Calculated properties

With r2SCAN+rVV10, we obtain for SnPbCd2Br4I4 [P-1] an electron effective mass of 0.60 m_e.